Computed values

LDA run on ZrSSe (space group P3m1), two-dimensional structure, 2 layers (remark: doubtful) finished: electron affinity χ = 5.45 eV
PBE run on CdZnTe2 (space group Pmn21), (100) surface, 9.0 Å film finished: electron affinity χ = 3.67 eV
HSE06 run on CdZn4Te5 (space group I-4m2), (100) surface, 8.9 Å film finished: electron affinity χ = 3.34 eV
PBEsol run on Mg2CdZnS4 (space group R-3m), (11-20) slab, 3.7 Å film finished: electron affinity χ = 3.62 eV
LDA run on In2SeS (space group C2/m), two-dimensional structure, 1 layer finished: electron affinity χ = 4.09 eV
r2SCAN+rVV10 run on VNbO4 (space group I41md), (110) surface, 7.0 Å film finished: electron affinity χ = 4.93 eV
PBE+rVV10L run on PtSTe (space group P3m1), (11-20) slab, 3.8 Å film finished: electron affinity χ = 3.90 eV
PBE+D3 run on rock-salt CsCl (space group Fm-3m), (001) surface, 13.8 Å film finished: electron affinity χ = 0.52 eV
HSE06@PBE run on HgGeBr6, two-dimensional structure finished: electron affinity χ = 5.08 eV
PBE run on Zn5SeTe4 (space group R3m), (11-20) slab, 6.4 Å film finished: electron affinity χ = 3.47 eV
optB88-vdW run on BN (space group Fmm2), two-dimensional structure, 2 layers finished: electron affinity χ = 1.77 eV; vs experiment: BN (cubic, F-43m): electron affinity = -0.3 eV
PBE run on NaYO2 (space group R-3m), (11-20) surface, 6.8 Å film finished: electron affinity χ = 1.64 eV
r2SCAN+D3(BJ) run on AlOCl (space group Pmmn), two-dimensional structure, 3 layers finished: electron affinity χ = 1.38 eV
WC run on SnGeO4 (space group Cmmm), (100) slab, 12.9 Å film finished: electron affinity χ = 7.44 eV
r²SCAN run on ZrAsBr (space group P3m1), two-dimensional structure, 2 layers (remark: doubtful) finished: electron affinity χ = 3.51 eV
LDA run on MgGeAs2 (space group I-42d), (110) slab, 10.6 Å film finished: electron affinity χ = 4.41 eV
PBEsol run on Ga5P2As3 (space group R3m), (11-20) surface, 7.9 Å film finished: electron affinity χ = 4.13 eV
PBE run on chalcopyrite MgSiN2 (space group I-42d), (110) slab, 4.9 Å film finished: electron affinity χ = 3.06 eV
PBE run on WO2F2 (space group Pmc21), two-dimensional structure, 1 layer finished: electron affinity χ = 6.79 eV
PBEsol run on ZnSiN2 (space group P3m1), (11-20) surface, 9.1 Å film finished: electron affinity χ = 4.10 eV
r²SCAN run on InBi (space group F-43m), (110) slab, 9.7 Å film finished: electron affinity χ = 3.98 eV
r2SCAN+rVV10 run on HfZrPtS6, two-dimensional structure finished: electron affinity χ = 5.02 eV
LDA run on Al2PAs (space group P-4m2), (100) slab, 17.9 Å film finished: electron affinity χ = 4.56 eV
PBE run on ZnAs (space group Pbca), (010) surface, 11.0 Å film finished: electron affinity χ = 3.97 eV
PBE+D3(BJ) run on BiSbI6 (space group P312), two-dimensional structure, 1 layer finished: electron affinity χ = 3.90 eV
revPBE+D3 run on wurtzite GaP, (10-10) slab, 10.1 Å film finished: electron affinity χ = 3.58 eV; vs experiment: GaP (zincblende, F-43m): electron affinity = 3.8 eV (298 K)
r2SCAN+rVV10 run on BiSbSeTe2 (space group R3m), two-dimensional structure, 2 layers (remark: doubtful) finished: electron affinity χ = 5.07 eV
PBEsol run on CdHgTe2 (space group P3m1), (11-20) slab, 9.2 Å film finished: electron affinity χ = 4.07 eV
r²SCAN run on NbS2Cl2 (space group C2/m), two-dimensional structure, 1 layer finished: electron affinity χ = 4.00 eV
HSE06@PBE run on LiGaSSe (space group Pmn21), (100) slab, 7.8 Å film finished: electron affinity χ = 3.48 eV
r²SCAN run on corundum-type In2O3 (space group R-3c), (0001) slab, 9.7 Å film finished: electron affinity χ = 4.82 eV; vs experiment: In2O3 (Ia-3): electron affinity = 4.5 eV
PBE0@PBE run on MoW3S8 (space group R3m), two-dimensional structure, 1 layer finished: electron affinity χ = 3.32 eV